Calculated properties

A (100) film of Co1 Se2 (thickness ≈ 9 Å) was studied in r²SCAN, where its density of states within about 0.2 eV of the Fermi energy equals 0.566 states/eV per atom.
The neutral hydrogen interstitial (H_i) in Cr1 Hf2 N3 (Immm) (30-atom supercell) was studied in GGA-PBEsol, where its max. displacement of host atoms equals 0.239 Å.
Within GGA-PBEsol, In1 Mg2 N4 P1 (Pmn21) is found to have a static ε_r of 10.
Within HSE12s, a neutral C vacancy in Zr3CN2 (P-6m2) (36-atom cell) is found to have a density of states within about 0.4 eV of the Fermi energy of 0.238 states/eV per atom.
A sheet of Fe2 Ni1 Te2 was studied in r²SCAN (remark: doubtful), where its vacuum work function equals 4.3 eV.
Within PET-OMAD-S (machine-learned potential), MgZnCd4S2Se4 (Cm) is found to have a K_0 of 54 GPa.
Within BEEF-vdW, N1 Zr6 (P-31m) is found to have a formation energy from the elements of -0.5 eV atom⁻¹.
Cd1 Sb2 (0001) (P-3m1) (21.9 Å thick layer) was studied in r²SCAN, where its vacuum work function equals 5.1 eV.
Within HSE, Ni2 Si2 Zr1 (I4/mmm) is found to have a density of states within about 0.4 eV of the Fermi energy of 0.387 states/eV per atom.
Within HSE, S2 Sc6 Se3 Si1 (010) (C2/m) (5.6 Å thick layer) is found to have a density of states within about 0.2 eV of the Fermi energy of 0.312 states/eV per atom.
Platinum replacing germanium (Pt_Ge) in full-Heusler FeCo2Ge (sublattice concentration 1/8) was studied in r²SCAN, where its cell length a equals 5.712 Å, its average bond length at the dopant site (8 nearest neighbors) equals 2.543 Å and its ΔV_atom/V_atom equals 0.464 %.
Within WC, Al4 Fe1 Mn1 (101) (P4/mmm) (11.3 Å thick layer) is found to have a density of states within about 0.2 eV of the Fermi energy of 0.574 states/eV per atom, a near-E_F spin polarization of -56.24 % and a largest atomic spin magnetic moment of 2.552 μ_B.
Within OFR2, BaMg2Ge2 (I4/mmm) (remark: doubtful: it includes the strain energy of another functional's geometry) is found to have a formation energy from the elements of -0.5 eV atom⁻¹.
Within HSE, Br substituting for Cl (site 2 of 2) in RbCl (R3m) (1 in 14) is found to have a cell length a of 4.615 Å, a c-axis length of 24.27 Å, an average bond length at the dopant site (6 nearest neighbors) of 3.404 Å and a ΔV_atom/V_atom of 1.091 %.
Within GGA-PBEsol, Ir1 Nb1 (001) (P21/m) (4.9 Å thick layer) is found to have a density of states within about 0.2 eV of the Fermi energy of 0.709 states/eV per atom.
Ge2 Mo1 Zr2 (100) (P4/mbm) (10.2 Å thick layer) was studied in optPBE-vdW (remark: doubtful: it includes the strain energy of another functional's geometry), where its surface energy γ equals 2.2 J/m2.
Ir3 Ni2 Pt2 Ru1 Si8 (Cm) was studied in N12, where its average volume per atom equals 13 A^3/atom.
Within HSEsol, As1 Se3 Ti3 (0001) (P63/m) (8.8 Å thick layer) is found to have a calculated energy band gap of 0.0 eV.
A neutral platinum vacancy (Vac_Pt) (next to 6 Se) in a sheet of Pt2 S1 Se5 V1 (relative to the pure elements, supercell of 27 atoms) was studied in r²SCAN, where its formation energy E_f equals 2.5 eV.
Within GGA-PBEsol, Ag2 Co1 Cu1 (R3m) is found to have an average volume per atom of 14 A^3/atom.
Ag1 Ta8 (I4/mmm) was studied in PET-OMAD-S (machine-learned potential), where its average volume per atom equals 18 A^3/atom.
Hf1 Ni1 Sc1 (001) (Pnma) (11.4 Å thick layer) was studied in r²SCAN, where its vacuum work function equals 3.0 eV.
Within HSEsol, K2 Pd3 Te4 (001) (Fmmm) (13.5 Å thick layer) is found to have an electron affinity of 2.9 eV.
The (110) surface of FeCoPt (I4mm) (3.8 Å film) was studied in HSE, where its calculated energy band gap equals 0.0 eV.
Lu1 Si4 Y3 (Cm) was studied in GGA-PBEsol, where its average volume per atom equals 21 A^3/atom.
Al1 Re8 Zr3 (P3m1) was studied in MACE-MPA-0 (machine-learned potential), where its Hill shear modulus equals 73.45 GPa, its Hill-averaged Young's modulus equals 201.5 GPa, its elastic modulus C11 equals 377.5 GPa, its elastic modulus C12 equals 216.9 GPa, its elastic modulus C13 equals 196.9 GPa and its elastic modulus C33 equals 382.6 GPa.
Within r2SCAN+D3(BJ), Nb1 Si1 Y1 (100) (P4/nmm) (5.9 Å thick layer) is found to have a vacuum work function of 3.7 eV.
Within r²SCAN, indium replacing zinc (In_Zn) in Ba1 Pt1 Zn1 (P63/mmc) (sublattice concentration 1/12) is found to have a density of states within about 0.4 eV of the Fermi energy of 0.448 states/eV per atom.
The (10-10) surface of Cs2KI3 (P-3m1) (13.6 Å film) was studied in HSE12, where its calculated E_g^dir equals 4.292 eV.
Within r2SCAN+SOC, Cu1 Ir2 Nb1 (100) (I4/mmm) (7.9 Å thick layer) is found to have a vacuum work function of 4.6 eV.
Within PET-OMAD-S (machine-learned potential), Sr3Pd3Ga2Sn (Amm2) is found to have an average volume per atom of 22 A^3/atom.
Within HSE, zinc replacing cobalt (Zn_Co) in Co2 In3 (P-3m1) (sublattice concentration 1/12) (remark: doubtful: it includes the strain energy of another functional's geometry) is found to have a substitutional energy of -1.2 eV.